r²SCAN gives Al₈Ag₆₃Re (I4/mmm) an E_f of 0.00 eV per atom.
r²SCAN predicts that Lu₂Ba₂Se₅ (Cmc2₁) has an E_f of -2.21 eV per atom.
r²SCAN gives Pt₇Ni₃B (Cmcm) an E_f of -0.10 eV per atom.
r²SCAN gives ZnBaOTe (Cmcm) an E_f of -1.79 eV per atom.
r²SCAN gives Ir₉LaCs₁₀O₃₀ (R3̄m) an E_f of -1.33 eV per atom.
r²SCAN predicts that ThCeO₄ (P3̄m1) has an E_f of -3.88 eV per atom.
r2SCAN+rVV10 predicts that AlPS₄ (C2/m) (spin polarisation off) has an E_f of -0.68 eV per atom.
r²SCAN gives K22Ga6Te7 (Fm-3m) an E_f of -0.66 eV per atom.
r²SCAN predicts that ZnPtSi (F4̄3m) has an E_f of -0.47 eV per atom.
r²SCAN predicts that Sm2OS2 (P21/c) has an E_f of -2.92 eV per atom.
r²SCAN gives ZnGe₂S₃ (Imm2) an E_f of -0.43 eV per atom.
r2SCAN+rVV10 gives Ac₂TeS₂ (P3̄m1) an E_f of -2.38 eV per atom.
r²SCAN predicts that MoVTiN₃ (P6̄) has an E_f of -1.22 eV per atom.
r²SCAN gives ZnAg₂SiO₄ (Pc) an E_f of -1.60 eV per atom.
r²SCAN predicts that Zr7N10 (C2/m) has an E_f of -1.47 eV per atom.
r²SCAN predicts that Cs5InTa6F36 (P1) has an E_f of -3.47 eV per atom.
r²SCAN gives Al₂Mo (Immm) an E_f of -0.18 eV per atom.
r2SCAN+U predicts that SrZnMnP₂O₈ (P1̄) has an E_f of -2.64 eV per atom.
r²SCAN gives Sn₆Ni₆V₅ (Cm) an E_f of -0.13 eV per atom.
r²SCAN predicts that Al8SnO14 (C2/m) has an E_f of -3.02 eV per atom.
r2SCAN+U+rVV10 predicts that NiN₂O₆ (R3̄) has an E_f of -0.57 eV per atom. In experiments on NiN2O6 (phase not stated), the formation enthalpy is -430 kJ/mol (298 K).
r²SCAN predicts that W₄ThSrSi₄C₂ (P4/mmm) has an E_f of -0.34 eV per atom.
r²SCAN gives B₁₁C₃N₁₀ (P6̄m2) an E_f of -1.11 eV per atom.
r2SCAN+rVV10 gives LiZn6IO4F12 (Pmmm) an E_f of -2.13 eV per atom.
r²SCAN predicts that Ca4ThB10C10 (P4/m) has an E_f of -0.44 eV per atom.
r²SCAN predicts that BiKO₂ (C2/c) has an E_f of -1.50 eV per atom.
HSE predicts that TiLiSiO₄ (Pnma) has an E_f of -2.87 eV per atom.
r2SCAN+rVV10 predicts that Ir₄Sr₅As₄Cl₂F₄ (I4/mmm) has an E_f of -2.22 eV per atom.
r²SCAN gives Re₂Ti₃C₄ (R3̄m) an E_f of -0.61 eV per atom.
r2SCAN+rVV10 gives IrAl₃Te₆ (P3̄1c) an E_f of -0.34 eV per atom.
r²SCAN predicts that TiMn₂Sr₆Ge₃O₁₈ (P3m1) has an E_f of -2.67 eV per atom.
HSE gives Zn₂PCl (P3̄m1) an E_f of -0.58 eV per atom.